Calculated properties

## reaction CoH(PF3)4(g) + SiH3CH3(g) → CoSi(s) + 4 PF3(g) + 3/2 H2(g) + CH4(g)
optB88-vdW//rev-vdW-DF2 results
remark: this method missed its lab check, putting depositions too far uphill
electronic reaction energy ΔE_r: 0.65 eV
free energy of reaction, ΔG_r, at 200 °C and a partial pressure of 1 bar for each gas: -2.67 eV
free energy of reaction, ΔG_r, at 300 °C and a partial pressure of 1 bar for each gas: -3.31 eV
free energy of reaction, ΔG_r, at 400 °C and a partial pressure of 1 bar for each gas: -3.93 eV

## reaction Rh(CH2CHCH2)3(g) + 51/2 H2O2(g) → Rh(s) + 9 CO2(g) + 33 H2O(g)
RPBE//rev-vdW-DF2 results
remark: this method missed its lab check, putting depositions too far uphill
electronic reaction energy ΔE_r: -82.37 eV
free energy of reaction, ΔG_r, at 200 °C and a partial pressure of 1 bar for each gas: -92.80 eV
free energy of reaction, ΔG_r, at 300 °C and a partial pressure of 1 bar for each gas: -94.88 eV
free energy of reaction, ΔG_r, at 400 °C and a partial pressure of 1 bar for each gas: -96.89 eV